clean 2×1-reconstructed Si(001) surface, band of the symmetric Si-Cl stretch of Cl bonded to Si (one mode per cell) at the reacting site after the step SiCl2(g) → SiCl2* (at neighbouring atoms of two dimers in one row (bare Ge and bare Ge)), 2.4 nm² cell
functional: rev-vdW-DF2
remark: the product may have lower forms
harmonic frequency: 482 1/cm

(101) surface of α-cristobalite SiO₂ with 4.9 Q³ silanols/nm², band of the rock of CH3 bonded to Si (mixed with the motion of the slab's own bonds; the 3rd highest in wavenumber of 3 such; one mode per cell) at the reacting site before the step O-SiMe3* + AlCl3 → O-AlCl2* + SiMe3Cl (earlier: SiMe3(NMe2) binds at O-H and loses NMe2 as HNMe2), 1.6 nm² cell
functional: rev-vdW-DF2
remark: not checked against measurements; less sure, as it couples to atoms that were held
integrated IR absorption intensity per cell, polarised along the surface normal: 0.0 km/mol

reaction [Ru(H₂O)₆]²⁺ + C₁₀H₁₂N₂O₈⁴⁻ = [Ru(C₁₀H₁₂N₂O₈)(H₂O)]²⁻ + 5 H₂O in water, ligand, in any protonation state: ethylenediaminetetraacetate
functional: r2SCAN-D4/SMD//B3LYP-D4 with 12 explicit outer waters
remark: the same calculation in ωB97M-V/SMD missed its lab check; the method's mean absolute error on like measurements is 2.9 log units; a structure keeps a stray imaginary mode
binding constant expressed as log10 K at 25 °C: 46.8

reaction Mo(PhMe)2* + O* → Mo(PhMe)* + cyclo[C(CH3)(O)CHCHCHCHCH]* on Mo(110) precovered with 9.1 O per nm², 1.75 nm² cell
functional: optB88-vdW//rev-vdW-DF2
remark: the same calculation in rev-vdW-DF2 missed its lab check on clean surfaces' barriers; includes a transfer of charge that depends on the cell, and is probably overstated; the path may rise further; only an estimate, as no saddle converged
energy barrier measured from the isolated adsorbed reactants: 2.42 eV

protonolysis reaction ReCl₅(g) + HI(g) → ReCl₄I(g) + HCl(g)
functional: ωB97X-D3(BJ)
298 K reaction entropy at 1 bar: 6.2 J/(mol K)
zero-point energy correction to the reaction enthalpy: 1.7 kJ/mol

4H-silicon carbide, defect pair of substitutional sulfur on the carbon site and substitutional sulfur on the carbon site, 4H polytype, charge +1, spin 1/2, on the hexagonal site of C and the quasi-cubic site of C, about Cs symmetry, nucleus: S with 4 Si at 2.12 to 2.29 Å, part of the defect, 2.29 Å from the atom with the most spin
functional: DD-PBE0 on HSE06 geometries
remark: the isotropic part lacks core polarization
isotropic hyperfine parameter a for ³³S: 47.0 MHz
uniaxial hyperfine constant (A∥ − a)/2 of sulfur-33: 0.99 MHz

Al(CH3CH(CH2)CH3)2(Me-amd) adsorbed on Al/Cu-terminated θ-CuAl2(101), Me-amd: N,N'-dimethylacetamidinate
functional: rev-vdW-DF2
remark: this method missed its lab check
adsorbate binding energy (negative = attractive): -1.59 eV
formation energy taking Al(s), CH₄(g), NH₃(g) and H₂(g) as the reference states: 6.86 eV

OH-terminated m-HfO₂(1̄11) (terminal OH: 2.3 nm⁻², bridging OH: 2.3 nm⁻²), F atom (in F3S; bonded to S; F-S 1.70 Å) of reacted SF4 (split into F3S (on O) and F (on Hf)), coverage 0.76 per nm²
functional: PBEsol ΔSCF on r2SCAN+rVV10 geometries
remark: not checked against measurements; other products may be lower
core-level F 1s binding-energy shift relative to F bonded to S in gaseous SF₄, a mean over 4 such atoms: -3.95 eV

the reaction cyclo[C(CH3)(Si)CHCHCHCH]* → (MeCp)* + Si* on Si-terminated ZrSi2(021) (axes c < a < b)
functional: rev-vdW-DF2
remark: not checked against measurements
reaction energy with each species adsorbed separately: -0.30 eV

alpha-aluminum oxide, defect pair of substitutional calcium on the aluminum site and a copper interstitial, charge -1, spin 1/2, about C3 symmetry, nucleus: O with 4 Al at 1.85 to 1.99 Å, 3.45 Å from the atom with the most spin, mean of 3 alike
functional: DD-PBE0 on HSE06 geometries
remark: this charge is never the stable one
isotropic ¹⁷O hyperfine constant A_iso: -4.85 MHz
axial component of the ¹⁷O hyperfine tensor, (A∥ − A_iso)/2: -0.45 MHz
¹⁷O nuclear quadrupole coupling e²Qq/h: 2.63 MHz
site spin magnetisation (Voronoi-cell integration): 0.004 electrons

wurtzite GaN (P63mc), Fe on Ga's site next to Li on Ga's site, charge 0, spin 5/2, about C1 symmetry, nucleus: N with 1 Fe at 1.85 Å, 2 Ga at 1.95 to 1.96 Å and 1 Li at 2.15 Å, 1.85 Å from the atom with the most spin
functional: PBEsol on HSE06 geometries
remark: the ground state is unsure; may be spin-contaminated; not a gapped ground state in this method
¹⁴N isotropic hyperfine coupling constant: 3.73 MHz
dipolar hyperfine coupling T of ¹⁴N (A∥ = A_iso + 2T): -1.97 MHz
e²Qq/h (¹⁴N): 1.56 MHz
site spin magnetisation (Voronoi-cell integration): 0.101 electrons

monoclinic gallium(III) oxide, substitutional strontium on the gallium site, charge +2, spin 3/2, on the Ga site with 6 O at a mean 2.00 Å, about Cs symmetry
functional: DD-PBE0 on HSE06 geometries
remark: a lower, rearranged state exists; a state with opposed spins is lower; the ground state is unsure
total spin population on the Ga atoms: -0.05 electrons
total spin population on the O atoms: 3.04 electrons
total spin population on the Sr atoms: 0.02 electrons

cubic diamond (carbon), defect pair of silicon at a substitutional site and a carbon interstitial, charge +1, spin 1/2, about Cs symmetry, nucleus: C with 3 C at 1.52 to 1.53 Å and 1 Si at 1.76 Å, 4.04 Å from the atom with the most spin
functional: r2SCAN on HSE06 geometries
remark: in a test radical the isotropic part was over 25% off the all-electron value
isotropic ¹³C hyperfine coupling constant: 20.6 MHz
dipolar part of the ¹³C hyperfine interaction, (A∥ − A_iso)/2: 2.91 MHz

zinc-blende GaP (F-43m), Mo on Ga's site, net spin 1 μB at charge 0 and 0 μB at charge -1
functional: HISS
remark: such values missed their lab check
photoluminescence linewidth at 0 K for recombination of a conduction-band electron with the defect in charge state 0: 0.12 eV
photoluminescence linewidth at 0 K for recombination of a valence-band hole with the defect in charge state -1: 0.12 eV

Cu substituting for Si at the coincidence interface of tetragonal MoSi2(110) with Ti(0001), one solute atom per 0.71 nm², matched at 4:9 surface cells, rotated by 0.1°, Ti strained by 2.8% and 2.5%
functional: r2SCAN
remark: not checked against measurements; an idealized interface, with no sites tried inside the Ti; a lower structure may exist; a lower, rearranged form isn't counted; the conductor would break within itself first
segregation energy to the Ti free surface created by fracture, relative to a substitutional solute in bulk MoSi₂ (negative if bound): 0.25 eV

amorphous GaF3, reaction Ga(Me2amd)3* → Ga vacancy + Ga(Me2amd)3(g) (Me2amd = N,N'-dimethylacetamidinate) at a top Ga atom (originally bonded to 5 F), 1.39 nm² cell
functional: rev-vdW-DF2//r2SCAN+rVV10
remark: not checked against measurements; a state may be metastable; crowded by its periodic images; one site of one small amorphous model
energy to desorb the etch product: 3.61 eV

Hf₀.₅Zr₀.₅O₂:Ce (Pca2₁, Ce on 12.5% of cation sites), (001) film at -2% biaxial strain, one quasi-random Hf14Zr14Ce4O64 cell, lowest unconstrained path found for polarization reversal in 32 formula units
functional: HSE06 on r2SCAN+rVV10 geometries
calculated E_g (at the transition state): 4.0 eV

wurtzite aluminum nitride (P6₃mc, #186), substitutional palladium on the aluminum site, charge -1, spin 1, about Cs symmetry, nucleus: N with 3 Al at 1.81 to 1.85 Å and 1 Pd at 2.14 Å, 2.14 Å from the atom with the most spin, mean of 2 alike
functional: r2SCAN on HSE06 geometries
e²Qq/h (¹⁴N): 1.11 MHz
site spin magnetisation (Voronoi-cell integration): 0.127 electrons

bare m-ZrO₂(1̄11) surface, O atom (bonded to N, and to Zr of the surface) of intact adsorbed N2O, coverage 0.75 per nm²
functional: HSE06 ΔSCF on r2SCAN+rVV10 geometries
remark: not checked against measurements; less sure, as electrons probably drifted into a level that the hole pulls down
O 1s binding energy shift relative to O bonded to N in gas-phase N₂O: -0.73 eV

aqueous conversion of [TiO(C2H4O2)2(H2O)3]²⁺ (octahedral, singlet, ligand bound by 2 carboxyl O, protonated at carboxyl O ×2) to [Ti(C2H3O2)(C2H4O2)(OH)(H2O)3]²⁺ (pentagonal bipyramidal, singlet, ligand bound by 3 carboxyl O, protonated at carboxyl O), balanced by liquid water; ligand, in any protonation state: acetate
functional: ωB97M-V/SMD//B3LYP-D4 with 12 explicit outer waters and a learned potential's vibrations
remark: not checked against measurements; unsure by about 10 kJ/mol
standard ΔG at 25 °C: 25.0 kJ/mol

amorphous In-Ga-Zn oxide (In:Ga:Zn = 3:1:1), Zn atom (bonded to 4 O; 3.51 Å from the defect) at an O vacancy with one H 3.4 Å away (charge -1; as H on metal; the missing O was bonded to 2 In, 1 Ga and 1 Zn; the metals nearest to the vacant site are In at 1.9 Å, In at 1.9 Å, In at 2.5 Å, Zn at 2.5 Å and Ga at 3.3 Å)
functional: HSE06 on r2SCAN geometries
remark: such values missed their lab check; a learned potential made the glass; metals trap two of the electrons, and in HSE06 such forms are almost never as stable as charge +1
⁶⁷Zn quadrupolar coupling constant C_Q: 7.8 MHz

reaction Al(N(CH3)2)3* → Al(N(CH3)2)2* + N(CH3)2* on Al-terminated RuAl(100) precovered with 2.5 (Cp) per nm², 1.61 nm² cell
functional: RPBE//rev-vdW-DF2
remark: the reactant is unbound in this method, so this means little; the top lies below the separated reactants or products
forward activation barrier from the adsorbed reactant: -0.06 eV

hydroxylated hexagonal La₂O₃(0001) with 10.0 × 10¹⁴ OH per cm², band of the La-O stretch of OH bonded to two La and Mo (mixed with the antisymmetric La-O stretch of O bonded to three La and Mo; one mode per cell) at the reacting site after the step O-H* + MoO2Cl2 → O-MoO2Cl* + HCl, 1.2 nm² cell
functional: PBEsol
remark: such values missed their lab check in r2SCAN+rVV10; one of several forms of this termination; the product may have lower forms
harmonic frequency: 384 1/cm

niobium metal (Im3̄m, #229), free-standing (110) slab, 0.7 nm thick,, 3 atomic layers, with 6.4 F atoms/nm² adsorbed in an ordered layer on the top face
functional: r2SCAN
Fermi-level DOS normalized per conductor atom: 1.03 states/(eV atom)

cobalt (P6₃/mmc, #194), free-standing (0001) slab, 1.19 nm thick,, 6 atomic layers, with 9.6 N atoms/nm² adsorbed in an ordered layer on the top face, 300 K, current along [1-100]
functional: r2SCAN on rescaled PBEsol geometries
remark: not checked against measurements
ballistic conductance per unit width: 13.4 G₀/nm
ballistic conductance per unit cross-sectional area: 0.867 ×10¹⁵ S/m²
ballistic G/A as a fraction of the bulk value: 0.842
σ/σ_bulk in the constant relaxation time approximation with τ = τ_bulk: 0.598
ratio of majority-spin to total ballistic conductance: 50 %

YF₃(010) with an extra YF₃ formula unit, reaction Y* + 3 F* + 3 Hhfac(g) → Y(hfac)3(g) + 3 HF(g) at the added Y atom (originally bonded to 6 F), 1.66 nm² cell
functional: ωB97M-V//r2SCAN+rVV10
remark: r2SCAN+rVV10 missed its lab check on which materials etch
overall ΔE per removed atom: 1.41 eV

SiH₂Cl–H bond-breaking step SiH₃Cl* → SiH₂Cl* + H* on Si-terminated t-MoSi₂(112) with 4.0 PF₃ nm⁻² preadsorbed, 1.24 nm² cell
functional: rev-vdW-DF2
remark: the layer has a lower arrangement that the search missed; the search may have missed a lower arrangement of the layer
d(Si–H) at the transition state for the bond being cleaved: 1.58 angstrom
magnitude of the imaginary frequency at the transition state in the rigid-slab approximation: 42 1/cm
Bader charge on the adsorbate in the transition state (net): -0.15 e
change in forward activation energy on including zero-point energy: -0.04 eV

Ru (Fm-3m), in tension along [221], other stresses relaxed
functional: r2SCAN
remark: past the first instability in r2SCAN
lateral strain in the [11̄0] direction at 5% elongation: -0.2 %
lateral strain in the [11̄0] direction at 7.5% elongation: -0.3 %
lateral strain in the [11̄0] direction at 10% elongation: -0.6 %
lateral strain in the [11̄0] direction at 12.5% elongation: -0.7 %
lateral strain in the [11̄0] direction at 15% elongation: -0.8 %
lateral strain in the [11̄0] direction at 16.2% elongation: -0.9 %

amorphous In₂O₃, O atom (bonded to 3 In; 3.58 Å from the defect) at interstitial H (charge -1; as a hydroxyl; nearest metals In at 2.5 Å, In at 2.6 Å, In at 2.8 Å, In at 2.9 Å and In at 3.3 Å)
functional: r2SCAN
remark: not checked against measurements; a learned potential made the glass; it may ionize in a larger cell; metals trap two of the electrons, and in HSE06 such forms are almost never as stable as charge +1; without the cell's charged background, about 0.2 eV higher per unit of positive charge; with the core hole its sign may differ
ΔE_B(O 1s, initial state) with respect to the pristine-film O average: -0.60 eV
O 1s binding energy shift without final-state effects, relative to the same atom in the absence of the defect: -0.14 eV

Rh(Me-amd)(CO)2 adsorbed on Rh(111) precovered with 15.9 Zn per nm², 1.57 nm² cell, Me-amd: N,N'-dimethylacetamidinate
functional: r2SCAN+rVV10//rev-vdW-DF2
remark: the same calculation in rev-vdW-DF2 missed its lab check on clean surfaces; a ligand is bound by another atom than usual; the slab's lower magnetic state isn't used
change in E_ads with respect to the pristine surface (positive = less strongly bound): 2.49 eV

amorphous indium zinc oxide with an atomic In:Zn ratio of 1:1, Zn atom (bonded to 4 O; 3.92 Å from the defect) at an O vacancy holding one H (charge +1; as H on metal; the missing O was bonded to 3 In; nearest metals In at 1.9 Å, In at 2.3 Å, In at 2.6 Å, Zn at 3.3 Å and Zn at 3.3 Å)
functional: LAK on r2SCAN geometries
remark: such values missed their lab check; a learned potential made the glass; includes a lasting rearrangement of the glass
⁶⁷Zn quadrupolar coupling constant C_Q: 35.8 MHz

RuTi (Pm3̄m, #221), V_Ru–Cl complex, Cl next to 4 Ti and 1 Ru, including the vacancy's formation, Cl taken from Cl2 gas, removed Ru referred to the pure element
functional: r2SCAN
remark: not checked against measurements
solution energy E_sol excluding zero-point energy: 3.34 eV
ZPE-corrected solution energy: 3.37 eV